Calculated properties

FeRh$_{4}$ZnIn$_{2}$ (P4/mmm) | DFT (r2SCAN) | K$_{0}$ 188 GPa